Calculated properties

crystal, symmetry, system, method, remark, result
a shorted capacitor of tetragonal (P4mm) BaTiO3 (001) between Pt(001) electrodes, -, "17 cation planes thick, ending in TiO2, at -1% biaxial strain, fcc Pt strained to fit the film, abrupt single-domain model, at the interface that the polarization points toward", r2SCAN+rVV10, not checked against measurements, areal number density of film O to electrode Pt contacts 13.0 per nm²; closest O(film)···Pt(electrode) contact 2.17 angstrom; mean contact distance between the film's oxygen and the electrode's platinum atoms 2.17 angstrom; areal number density of film Ti to electrode Pt contacts 26.0 per nm²; closest Ti(film)···Pt(electrode) contact 2.81 angstrom; mean contact distance between the film's titanium and the electrode's platinum atoms 2.81 angstrom
OH-terminated amorphous Al2O3 (7.2 OH nm⁻²), -, "reaction O-H* + RuCp2 → O-Ru(C5H5)* + CpH (RuCp2 = bis(cyclopentadienyl)ruthenium), lateral cell area 1.11 nm², under 10 Pa of gas", transition-state theory on r2SCAN+rVV10, this method missed its lab check on sticking probabilities; one patch of a glass that a learned potential made; the slab has a lower form, "Arrhenius Ea of the reaction from the adsorbed state at 250 °C 2.09 eV; log10 of the frequency factor for reaction of the adsorbed molecule in s⁻¹ at 250 °C 11.8; log10 of the surface reaction rate constant relative to the adsorbed state, k in s⁻¹, T = 250 °C -8.3; log10(k_−1/s⁻¹) for the reverse step at 250 °C 7.3; log10 of the reaction probability per surface collision at 250 °C -17.2"
"Ru (0001), bare", -, "reaction [C6H17N2Si]* + Ru(C6H6)(chd) → [C6H17N2Si]Ru(C6H6)* + chd (Ru(C6H6)(chd) = (benzene)(1,3-cyclohexadiene)ruthenium) at a full inhibitor layer of bis(dimethylamino)dimethylsilane (bound by SiMe2(NMe2)2 → SiC6H17N2* + ½ H2; 1.9 per nm²), 1.57 nm² periodic slab model", rev-vdW-DF2//r2SCAN+rVV10, not checked against measurements, overall energy change of reaction from isolated reactants to isolated products 2.33 eV
bilayer of α-In2Se3 (fourfold side down) on α-In2Se3 (fourfold side up) in AcBbA AbBcA stacking, -, "in-plane lattice strained +2% along both axes, site letters run upward, cations lowercase and anions uppercase", r2SCAN+rVV10, "not checked against measurements; a layer's own planes slip at some shifts, so it may keep its form only by symmetry", relative energy (AcBbA BcCaB stacking taken as zero) 101.30 meV per unit cell; interlayer gap Δz between the interfacial atomic planes 3.933 angstrom
m-hafnia, -, "Ni in an interstitial position, charge -1, spin 1/2, about C1 symmetry, nucleus: O with 1 Ni at 1.94 Å and 3 Hf at 2.07 to 2.15 Å, 1.94 Å from the atom with the most spin", hybrid DFT (HSE06), this charge is never the stable one, site-projected net spin of p character (PAW sphere) 0.045 electrons
a-InGaZnO4 (cooling rate 3 K/ps), -, "O atom (neighbours Ga at 1.84 Å (which has 4 O), Ga at 1.85 Å (4 O), Zn at 2.06 Å (5 O); H at 2.27 Å; 2.27 Å from the defect) at an O vacancy holding one H (charge -1; as H on metal; the missing O was bonded to 3 In; nearest metals In at 1.9 Å, In at 1.9 Å, In at 2.0 Å, Zn at 2.9 Å and Ga at 3.5 Å)", HSE06 on r2SCAN geometries, "such values missed their lab check; a learned potential made the glass; metals trap two of the electrons, and in HSE06 such forms are almost never as stable as charge +1; includes a lasting rearrangement of the glass", ¹⁷O quadrupolar coupling constant C_Q -3.83 MHz; asymmetry parameter of the nuclear quadrupole interaction 0.76
wurtzite Ga0.75Sc0.25N with Gd on 2.08% of the cation sites, -, "stress-free, one quasi-random Ga35Sc12GdN48 cell, uniform polarization reversal through the layered hexagonal structure", DFT (LDA), the same calculation in r2SCAN+rVV10 missed its lab check; real films switch at far lower fields, "intrinsic coercive field from the maximum slope of the switching path, forward 23.7 MV/cm; backward intrinsic coercive field (maximum-slope estimate from the switching path) 23.6 MV/cm"
second transition state in the aqueous cleavage of the Si-Si bond of Si(OH)2F-SiH3 (a cluster model of silicon) by water, -, "3 further explicit waters, in pure water, associative path; at this point: Si-Si breaks and 3 H transfers", B3LYP-D4/C-PCM, -, Si–Si_LG distance (LG: leaving group) 3.430 angstrom; imaginary-mode frequency νi (magnitude) 52 cm⁻¹
gas-phase dissociative electron attachment e⁻ + MoOCl(OEt) → MoOCl⁻ + OEt, -, -, CCSD(T)//ωB97X-D3(BJ), not checked against measurements; some of this molecule's thresholds have a large triples correction; a ground state's spin is unsure; a structure keeps a stray imaginary mode, thermodynamic threshold energy at 0 K 2.67 eV
single gas-phase pair of neutral Cs atoms, -, "lowest potential curve found, separated-atom asymptote set to zero", scalar-relativistic r2SCAN, not checked against measurements, interatomic potential at 0.8 Å 825.5 eV; interatomic potential at 0.9 Å 539.0 eV; interatomic potential at 1 Å 361.6 eV; interatomic potential at 1.1 Å 251.9 eV; interatomic potential at 1.2 Å 180.7 eV; interatomic potential at 1.3 Å 132.2 eV
TaAs (tantalum arsenide), I41md, "free-standing [100] nanowire (d = 1.64 nm), 42-atom Ta21As21 repeat unit", PBEsol on rescaled r2SCAN geometries, not checked against measurements; partly reconstructed from the ideal cut, energy per atom relative to the bulk crystal at 0 K 0.589 eV per atom; excess energy normalized by the nominal surface area at 0 K 2.26 J m-2
gas-phase ligand exchange Pt(MeCp)(CH3)3 + AlCl3 → Pt(CH3)3Cl + Al(MeCp)Cl2, -, -, transition-state theory with Eckart tunneling on r2SCAN-D4//ωB97X-D3(BJ), "not checked against measurements; in ωB97M-V at 300 °C it's limited by the products' separation, so only an upper bound; overstated, as the saddle lies below the reactants", "log10 k at 100 °C (high-pressure limit, k in cm³ molecule⁻¹ s⁻¹) -20.1; log10 k at 200 °C (high-pressure limit, k in cm³ molecule⁻¹ s⁻¹) -17.6; log10 k at 300 °C (high-pressure limit, k in cm³ molecule⁻¹ s⁻¹) -15.9; log10 k at 400 °C (high-pressure limit, k in cm³ molecule⁻¹ s⁻¹) -14.8"
gaseous Ti(NEt2), -, name: (diethylamido)titanium, PBE0-D3(BJ)//ωB97X-D3(BJ), not checked against measurements; a ground state's spin is unsure, AIE (cation rearranges) 5.54 eV; vertical electron affinity (VEA) 0.38 eV; AEA 0.52 eV
"the aqueous conversion of [HfCl4(H2O)2] (octahedral, singlet) to [HfCl4(H2O)4] (dodecahedral, singlet)", -, balanced by liquid water, ωB97M-V/SMD//B3LYP-D4 with no outer waters, not checked against measurements, standard Gibbs energy change at 25 °C 29.0 kJ/mol
gas-phase dissociation TaCl5(PMe3) → TaCl4(PMe3) + Cl, -, -, ωB97M-V//ωB97X-D3(BJ), not checked against measurements, energy required to break the bond at T = 0 K 3.59 eV
the gas-phase ion-pair formation e⁻ + triaz → (CH3)2CHNNN⁻ + iPr⁺ + e⁻, -, "parent molecule: the neutral radical of the 1,3-diisopropyltriazenido ligand", PBE0-D3(BJ)//ωB97X-D3(BJ), not checked against measurements, thermodynamic threshold energy at 0 K 8.00 eV